Computed values

PBEsol on HSE06 geometries gives the complex formed by gallium on the arsenic site and sulfur replacing arsenic in ZB AsGa (charge 0, spin 1/2, about C1 symmetry, nucleus: As with 4 Ga at 2.45 to 2.51 Å, 3.95 Å from the atom with the most spin) (remark: sensitive to the k-mesh; the sign means little, as η is near 1) an eQV_zz/h at the ⁷⁵As nucleus of -13.1 MHz.